Calculated properties

LDA predicts that Zr6GaAl5 in C2/m has a near-Fermi-level density of states (DOS, window half-width ≈ 0.4 eV) of 0.700 states/eV per atom. r2SCAN+SOC predicts that In4Al2Sb2PN3 in Pm (remark: doubtful) has a near-Fermi-level density of states (DOS, window half-width ≈ 0.4 eV) of 0.130 states/eV per atom. TPSS gives TiTaNbC3 in P-3m1 (P-3m1 order with 33% unlike pairs) a near-Fermi-level density of states (DOS, window half-width ≈ 0.4 eV) of 0.317 states/eV per atom. r2SCAN predicts that W2MoS6O3 in Cmmm has a near-Fermi-level density of states (DOS, window half-width ≈ 0.4 eV) of 0.263 states/eV per atom. PBE predicts that Mo3ReS4Se4 in Pm (+1.2% biaxial strain in the (001) plane) has a near-Fermi-level density of states (DOS, window half-width ≈ 0.4 eV) of 0.269 states/eV per atom. PBEsol gives TiTaC in Imma (+2.25% biaxial strain in the (001) plane, other dimensions held) a near-Fermi-level density of states (DOS, window half-width ≈ 0.4 eV) of 0.675 states/eV per atom, a strain energy per atom of 16.27 meV/atom and an avg. in-plane stress (+ = tension) of 8.231 GPa. LDA predicts that TaFeGe in P-62m (spins ferromagnetic) has a near-Fermi-level density of states (DOS, window half-width ≈ 0.4 eV) of 0.753 states/eV per atom and a largest single-site spin moment (m_max) of 0.000 Bohr magnetons. optB86b-vdW gives Fe3TlSe3 in P63/m (spins ferromagnetic) a near-Fermi-level density of states (DOS, window half-width ≈ 0.4 eV) of 0.604 states/eV per atom, a spin polarization P close to the Fermi level of 36.38 % and a largest single-site spin moment (m_max) of 2.011 Bohr magnetons. LDA gives TlIn in Fd-3m a near-Fermi-level density of states (DOS, window half-width ≈ 0.4 eV) of 0.486 states/eV per atom and a configurational energy (R-3m ordering taken as zero) of 0.425 meV/atom. PBE gives Ag5NiSn2 in Pm a near-Fermi-level density of states (DOS, window half-width ≈ 0.4 eV) of 0.384 states/eV per atom. PBEsol gives Pt5AgCu3Al3 in P2/m a near-Fermi-level density of states (DOS, window half-width ≈ 0.4 eV) of 0.220 states/eV per atom. PBE gives Ti3VS5Se3 in P3m1 (on the lattice of Mo3VS5Se3) a near-Fermi-level density of states (DOS, window half-width ≈ 0.4 eV) of 0.472 states/eV per atom, a spin polarization P close to the Fermi level of -1.06 % and a largest single-site spin moment (m_max) of 0.961 Bohr magnetons.